## huntite (CaMg₃(CO₃)₄), neutral point defect V_O, Wyckoff position 18f (0.01, 0.21, 0.18), in the O-rich limit
r2SCAN meta-GGA results
unrelaxed formation energy E_f: 5.38 eV
Δμ_tot: 0.0 μB

## Hg₄CdTe₅ in P3m1, neutral point defect V_Hg, Wyckoff 1b, x = 1/3, y = 2/3, z = 0.7, under mercury-rich conditions
r2SCAN+rVV10 results
unrelaxed formation energy E_f: 1.93 eV

## SrPd₅Ga₂ in Immm, neutral point defect V_Sr, strontium-rich environment
r2SCAN meta-GGA results
unrelaxed formation energy E_f: 3.68 eV
Δμ_tot: 0.0 μB

## W7MoSe16 in P-6m2, neutral Se vacancy, site 6n at 0.5 0.5 0.37, Se-rich
r2SCAN+rVV10 results
unrelaxed formation energy E_f: 3.38 eV
Δμ_tot: 0.0 μB

## BaZnOS in Cmcm, neutral Ba vacancy, Ba-rich
r2SCAN meta-GGA results
unrelaxed formation energy E_f: 8.27 eV
Δμ_tot: 0.0 μB

## iron mononitride in F4̄3m, neutral point defect V_N, nitrogen-rich environment
r2SCAN meta-GGA results
unrelaxed formation energy E_f: 1.96 eV

## Au₂TiAl in Fm3̄m, neutral point defect V_Ti, titanium-rich environment
r2SCAN meta-GGA results
unrelaxed formation energy E_f: 1.00 eV
Δμ_tot: 0.0 μB

## manganese disulfide in Pnnm, neutral point defect V_S, sulfur-rich environment
r2SCAN meta-GGA results
unrelaxed formation energy E_f: 1.11 eV
Δμ_tot: 1.9 μB